{"formula": "SiAsH", "sg": "#156", "xc": "SevenNet-0+D3(BJ) (machine-learned potential)", "formation energy [eV per atom]": -0.03}
{"formula": "Rh₄As₄SeS₃", "sg": "#146", "xc": "HSE06 hybrid DFT", "formation energy [eV per atom]": -0.84}
{"formula": "MgCdHg₂Te₄", "sg": "#121", "xc": "WC", "remark": "doubtful: it includes the strain energy of another functional's geometry", "formation energy [eV per atom]": -0.37}
{"formula": "Ta₅Si", "sg": "#166", "xc": "HSE06 hybrid DFT", "formation energy [eV per atom]": -0.14, "measured": "Ta5Si (phase not stated): formation enthalpy -135 kJ/mol (298 K)"}
{"formula": "La₂CdSi", "sg": "#47", "xc": "r2SCAN meta-GGA", "formation energy [eV per atom]": -0.51}
{"formula": "InAl₃N₃P", "sg": "#38", "xc": "RPA@r²SCAN", "remark": "doubtful: it includes the strain energy of another functional's geometry", "formation energy [eV per atom]": -0.68}
{"formula": "TiCuAl₃", "sg": "#156", "xc": "HSE06 hybrid DFT", "formation energy [eV per atom]": -0.13}
{"formula": "ordered PtI₁.₂₅Br₀.₇₅", "sg": "#1", "xc": "PET-OMat-S (machine-learned potential)", "formation energy [eV per atom]": -0.33}
{"formula": "ordered Mg₀.₇₅Zn₀.₂₅Se", "sg": "#166", "xc": "PET-OMat-S (machine-learned potential)", "formation energy [eV per atom]": -1.02}
{"formula": "VMnIn", "sg": "#107", "xc": "RPA@r²SCAN", "formation energy [eV per atom]": 0.02}
{"formula": "In₂SnSTe₂", "sg": "#156", "xc": "PET-MAD-S 1.6 (machine-learned potential)", "formation energy [eV per atom]": -0.39}
{"formula": "LaIrAl₆", "sg": "#123", "xc": "DFT-LDA", "formation energy [eV per atom]": -0.55}